When Ba6Mg5Zn [Cmmm] is calculated with DFT (r2SCAN), the Drude plasma frequency is 3.44 eV, the square root of the mean-square Fermi velocity is 4.94 ×10⁵ m/s, the λ × ρ0 is 21.2 ×10⁻¹⁶ Ω m², the lowest plasma frequency ωp is 3.07 eV, the largest principal value of ωp is 3.71 eV and the electrical resistivity times electron mean free path (ρ·λ) for transport along the best axis is 18.2 ×10⁻¹⁶ Ω m². When Fe₃InGe₂ [P6/mmm] is calculated with DFT (r2SCAN), the Drude plasma frequency is 2.27 eV, the square root of the mean-square Fermi velocity is 3.03 ×10⁵ m/s, the λ × ρ0 is 31.6 ×10⁻¹⁶ Ω m², the lowest plasma frequency ωp is 2.04 eV, the largest principal value of ωp is 2.66 eV and the electrical resistivity times electron mean free path (ρ·λ) for transport along the best axis is 25.4 ×10⁻¹⁶ Ω m². We ran DFT (r2SCAN) on MgNi₉Ge₂ [P4/mmm] and found that its Drude plasma frequency is 2.75 eV, its square root of the mean-square Fermi velocity is 2.24 ×10⁵ m/s, its λ × ρ0 is 17.8 ×10⁻¹⁶ Ω m², its lowest plasma frequency ωp is 2.42 eV, its largest principal value of ωp is 2.90 eV and its electrical resistivity times electron mean free path (ρ·λ) for transport along the best axis is 16.5 ×10⁻¹⁶ Ω m². We ran DFT (r2SCAN) on Sr2Rh12P7 [P-3] and found that its Drude plasma frequency is 2.11 eV, its square root of the mean-square Fermi velocity is 1.99 ×10⁵ m/s, its λ × ρ0 is 25.0 ×10⁻¹⁶ Ω m², its lowest plasma frequency ωp is 1.93 eV, its largest principal value of ωp is 2.41 eV and its electrical resistivity times electron mean free path (ρ·λ) for transport along the best axis is 20.4 ×10⁻¹⁶ Ω m². We ran DFT (r2SCAN) on CaZn₂Sn₂ [C2/m] and found that its Drude plasma frequency is 1.86 eV, its square root of the mean-square Fermi velocity is 6.00 ×10⁵ m/s, its λ × ρ0 is 90.8 ×10⁻¹⁶ Ω m², its lowest plasma frequency ωp is 1.31 eV, its largest principal value of ωp is 2.57 eV and its electrical resistivity times electron mean free path (ρ·λ) for transport along the best axis is 51.4 ×10⁻¹⁶ Ω m². We ran DFT (r2SCAN) on ordered Hf₀.₅Zr₀.₅Ni₃ [P6₃/mmc] and found that its Drude plasma frequency is 2.46 eV, its square root of the mean-square Fermi velocity is 4.22 ×10⁵ m/s, its λ × ρ0 is 39.2 ×10⁻¹⁶ Ω m², its lowest plasma frequency ωp is 2.37 eV, its largest principal value of ωp is 2.63 eV and its electrical resistivity times electron mean free path (ρ·λ) for transport along the best axis is 29.3 ×10⁻¹⁶ Ω m². We ran DFT (r2SCAN) on V4Mn5Ga [P4/mmm] and found that its Drude plasma frequency is 2.96 eV, its square root of the mean-square Fermi velocity is 3.71 ×10⁵ m/s, its λ × ρ0 is 24.6 ×10⁻¹⁶ Ω m², its lowest plasma frequency ωp is 0.16 eV, its largest principal value of ωp is 3.62 eV and its electrical resistivity times electron mean free path (ρ·λ) for transport along the best axis is 16.4 ×10⁻¹⁶ Ω m². We ran DFT (r2SCAN) on CaLaPd5Si2 [P4/mmm] and found that its Drude plasma frequency is 3.96 eV, its square root of the mean-square Fermi velocity is 5.11 ×10⁵ m/s, its λ × ρ0 is 17.4 ×10⁻¹⁶ Ω m², its lowest plasma frequency ωp is 3.44 eV, its largest principal value of ωp is 4.19 eV and its electrical resistivity times electron mean free path (ρ·λ) for transport along the best axis is 15.4 ×10⁻¹⁶ Ω m². When Ti₅MoBi₂ [I4/mmm] is calculated with DFT (r2SCAN), the Drude plasma frequency is 3.22 eV, the square root of the mean-square Fermi velocity is 2.84 ×10⁵ m/s, the λ × ρ0 is 14.2 ×10⁻¹⁶ Ω m², the lowest plasma frequency ωp is 2.89 eV, the largest principal value of ωp is 3.81 eV and the electrical resistivity times electron mean free path (ρ·λ) for transport along the best axis is 10.3 ×10⁻¹⁶ Ω m². We ran r²SCAN+rVV10 on PdF₄ (palladium tetrafluoride) [Cmce] and found that its Drude plasma frequency is 0.94 eV, its square root of the mean-square Fermi velocity is 0.96 ×10⁵ m/s, its λ × ρ0 is 61.8 ×10⁻¹⁶ Ω m², its lowest plasma frequency ωp is 0.43 eV, its largest principal value of ωp is 1.19 eV and its electrical resistivity times electron mean free path (ρ·λ) for transport along the best axis is 38.1 ×10⁻¹⁶ Ω m². When PaPu₄O₁₀ [I4/m] is calculated with r²SCAN+U, the Drude plasma frequency is 0.65 eV, the square root of the mean-square Fermi velocity is 0.66 ×10⁵ m/s, the λ × ρ0 is 85.8 ×10⁻¹⁶ Ω m², the lowest plasma frequency ωp is 0.61 eV, the largest principal value of ωp is 0.71 eV and the electrical resistivity times electron mean free path (ρ·λ) for transport along the best axis is 73.4 ×10⁻¹⁶ Ω m². When Ca₂Ag₃InGe₄ [P4̄m2] is calculated with DFT (r2SCAN), the Drude plasma frequency is 4.30 eV, the square root of the mean-square Fermi velocity is 7.76 ×10⁵ m/s, the λ × ρ0 is 22.2 ×10⁻¹⁶ Ω m², the lowest plasma frequency ωp is 1.89 eV, the largest principal value of ωp is 5.10 eV and the electrical resistivity times electron mean free path (ρ·λ) for transport along the best axis is 16.3 ×10⁻¹⁶ Ω m². When La₆Si₂SbTe₃ [C2/m] is calculated with r²SCAN+rVV10, the Drude plasma frequency is 2.55 eV, the square root of the mean-square Fermi velocity is 5.89 ×10⁵ m/s, the λ × ρ0 is 46.1 ×10⁻¹⁶ Ω m², the lowest plasma frequency ωp is 2.20 eV, the largest principal value of ωp is 2.84 eV and the electrical resistivity times electron mean free path (ρ·λ) for transport along the best axis is 38.8 ×10⁻¹⁶ Ω m². When Ni₂Zn [Pnma] is calculated with DFT (r2SCAN), the Drude plasma frequency is 3.99 eV, the square root of the mean-square Fermi velocity is 3.64 ×10⁵ m/s, the λ × ρ0 is 13.0 ×10⁻¹⁶ Ω m², the lowest plasma frequency ωp is 3.53 eV, the largest principal value of ωp is 4.35 eV and the electrical resistivity times electron mean free path (ρ·λ) for transport along the best axis is 12.0 ×10⁻¹⁶ Ω m². When ZrCuGeAs [P4/nmm] is calculated with DFT (r2SCAN), the Drude plasma frequency is 4.83 eV, the square root of the mean-square Fermi velocity is 7.87 ×10⁵ m/s, the λ × ρ0 is 17.7 ×10⁻¹⁶ Ω m², the lowest plasma frequency ωp is 3.32 eV, the largest principal value of ωp is 5.43 eV and the electrical resistivity times electron mean free path (ρ·λ) for transport along the best axis is 14.3 ×10⁻¹⁶ Ω m². When LaRhCuP₂ [I4̄m2] is calculated with DFT (r2SCAN), the Drude plasma frequency is 3.82 eV, the square root of the mean-square Fermi velocity is 5.56 ×10⁵ m/s, the λ × ρ0 is 19.0 ×10⁻¹⁶ Ω m², the lowest plasma frequency ωp is 3.63 eV, the largest principal value of ωp is 4.18 eV and the electrical resistivity times electron mean free path (ρ·λ) for transport along the best axis is 16.0 ×10⁻¹⁶ Ω m². When LaPtGe₂ [Immm] is calculated with DFT (r2SCAN), the Drude plasma frequency is 3.23 eV, the square root of the mean-square Fermi velocity is 5.25 ×10⁵ m/s, the λ × ρ0 is 26.2 ×10⁻¹⁶ Ω m², the lowest plasma frequency ωp is 2.32 eV, the largest principal value of ωp is 3.90 eV and the electrical resistivity times electron mean free path (ρ·λ) for transport along the best axis is 19.0 ×10⁻¹⁶ Ω m². When CaY₂Cu₉ [R3̄m] is calculated with DFT (r2SCAN), the Drude plasma frequency is 4.11 eV, the square root of the mean-square Fermi velocity is 4.16 ×10⁵ m/s, the λ × ρ0 is 13.4 ×10⁻¹⁶ Ω m², the lowest plasma frequency ωp is 4.01 eV, the largest principal value of ωp is 4.16 eV and the electrical resistivity times electron mean free path (ρ·λ) for transport along the best axis is 12.9 ×10⁻¹⁶ Ω m². When Rh3IrZn [C2/m] is calculated with DFT (r2SCAN), the Drude plasma frequency is 3.96 eV, the square root of the mean-square Fermi velocity is 2.95 ×10⁵ m/s, the λ × ρ0 is 10.5 ×10⁻¹⁶ Ω m², the lowest plasma frequency ωp is 2.58 eV, the largest principal value of ωp is 5.47 eV and the electrical resistivity times electron mean free path (ρ·λ) for transport along the best axis is 5.92 ×10⁻¹⁶ Ω m². We ran DFT (r2SCAN) on Y4Ni3Al16 [P4/mmm] and found that its Drude plasma frequency is 3.14 eV, its square root of the mean-square Fermi velocity is 5.24 ×10⁵ m/s, its λ × ρ0 is 28.5 ×10⁻¹⁶ Ω m², its lowest plasma frequency ωp is 2.03 eV, its largest principal value of ωp is 3.56 eV and its electrical resistivity times electron mean free path (ρ·λ) for transport along the best axis is 22.7 ×10⁻¹⁶ Ω m². We ran DFT (r2SCAN) on Ca₂Pt₈P [Amm2] and found that its Drude plasma frequency is 3.70 eV, its square root of the mean-square Fermi velocity is 4.87 ×10⁵ m/s, its λ × ρ0 is 18.6 ×10⁻¹⁶ Ω m², its lowest plasma frequency ωp is 2.65 eV, its largest principal value of ωp is 4.76 eV and its electrical resistivity times electron mean free path (ρ·λ) for transport along the best axis is 11.5 ×10⁻¹⁶ Ω m². We ran DFT (r2SCAN) on Sc3SnSe2 [Immm] and found that its Drude plasma frequency is 3.61 eV, its square root of the mean-square Fermi velocity is 5.48 ×10⁵ m/s, its λ × ρ0 is 21.2 ×10⁻¹⁶ Ω m², its lowest plasma frequency ωp is 3.39 eV, its largest principal value of ωp is 3.90 eV and its electrical resistivity times electron mean free path (ρ·λ) for transport along the best axis is 19.7 ×10⁻¹⁶ Ω m². We ran DFT (r2SCAN) on SrRh₂Cu₃ [Cmcm] and found that its Drude plasma frequency is 3.02 eV, its square root of the mean-square Fermi velocity is 3.55 ×10⁵ m/s, its λ × ρ0 is 21.8 ×10⁻¹⁶ Ω m², its lowest plasma frequency ωp is 1.17 eV, its largest principal value of ωp is 4.44 eV and its electrical resistivity times electron mean free path (ρ·λ) for transport along the best axis is 11.3 ×10⁻¹⁶ Ω m². We ran r²SCAN+rVV10 on BaCuSnP [P4/nmm] and found that its Drude plasma frequency is 4.95 eV, its square root of the mean-square Fermi velocity is 6.10 ×10⁵ m/s, its λ × ρ0 is 15.3 ×10⁻¹⁶ Ω m², its lowest plasma frequency ωp is 1.14 eV, its largest principal value of ωp is 6.01 eV and its electrical resistivity times electron mean free path (ρ·λ) for transport along the best axis is 10.6 ×10⁻¹⁶ Ω m². When CaCo4In6 [I-42m] is calculated with DFT (r2SCAN), the Drude plasma frequency is 0.32 eV, the square root of the mean-square Fermi velocity is 1.00 ×10⁵ m/s, the λ × ρ0 is 528 ×10⁻¹⁶ Ω m², the lowest plasma frequency ωp is 0.30 eV, the largest principal value of ωp is 0.33 eV and the electrical resistivity times electron mean free path (ρ·λ) for transport along the best axis is 507 ×10⁻¹⁶ Ω m². When TiMn₂AlC₂ [P6₃/mmc] is calculated with DFT (r2SCAN), the Drude plasma frequency is 2.73 eV, the square root of the mean-square Fermi velocity is 2.69 ×10⁵ m/s, the λ × ρ0 is 21.7 ×10⁻¹⁶ Ω m², the lowest plasma frequency ωp is 0.93 eV, the largest principal value of ωp is 3.28 eV and the electrical resistivity times electron mean free path (ρ·λ) for transport along the best axis is 15.6 ×10⁻¹⁶ Ω m². When Mg₄In₂Bi [I4̄2d] is calculated with DFT (r2SCAN), the Drude plasma frequency is 4.06 eV, the square root of the mean-square Fermi velocity is 5.84 ×10⁵ m/s, the λ × ρ0 is 19.1 ×10⁻¹⁶ Ω m², the lowest plasma frequency ωp is 4.00 eV, the largest principal value of ωp is 4.08 eV and the electrical resistivity times electron mean free path (ρ·λ) for transport along the best axis is 18.7 ×10⁻¹⁶ Ω m². When In₃GaSn [P2₁/m] is calculated with DFT (r2SCAN), the Drude plasma frequency is 6.93 eV, the square root of the mean-square Fermi velocity is 11.1 ×10⁵ m/s, the λ × ρ0 is 12.0 ×10⁻¹⁶ Ω m², the lowest plasma frequency ωp is 5.60 eV, the largest principal value of ωp is 7.66 eV and the electrical resistivity times electron mean free path (ρ·λ) for transport along the best axis is 10.1 ×10⁻¹⁶ Ω m². We ran DFT (r2SCAN) on Cs₃Ca₄F₁₂ [Im3̄m] and found that its Drude plasma frequency is 0.56 eV, its square root of the mean-square Fermi velocity is 0.48 ×10⁵ m/s, its λ × ρ0 is 80.0 ×10⁻¹⁶ Ω m² and its degree of spin polarization of the current is -100 %. When Ca₂Pt₄GeSi₃ [P4̄m2] is calculated with DFT (r2SCAN), the Drude plasma frequency is 4.92 eV, the square root of the mean-square Fermi velocity is 6.45 ×10⁵ m/s, the λ × ρ0 is 13.4 ×10⁻¹⁶ Ω m², the lowest plasma frequency ωp is 2.06 eV, the largest principal value of ωp is 5.84 eV and the electrical resistivity times electron mean free path (ρ·λ) for transport along the best axis is 9.54 ×10⁻¹⁶ Ω m². We ran DFT (r2SCAN) on Y₃Pd₂AuIn₃ [P6̄2m] and found that its Drude plasma frequency is 3.62 eV, its square root of the mean-square Fermi velocity is 4.57 ×10⁵ m/s, its λ × ρ0 is 19.4 ×10⁻¹⁶ Ω m², its lowest plasma frequency ωp is 2.79 eV, its largest principal value of ωp is 4.89 eV and its electrical resistivity times electron mean free path (ρ·λ) for transport along the best axis is 11.6 ×10⁻¹⁶ Ω m². We ran DFT (r2SCAN) on CeTc4P2 [Cmmm] and found that its Drude plasma frequency is 1.85 eV, its square root of the mean-square Fermi velocity is 1.45 ×10⁵ m/s, its λ × ρ0 is 28.2 ×10⁻¹⁶ Ω m², its lowest plasma frequency ωp is 1.18 eV, its largest principal value of ωp is 2.11 eV and its electrical resistivity times electron mean free path (ρ·λ) for transport along the best axis is 22.6 ×10⁻¹⁶ Ω m².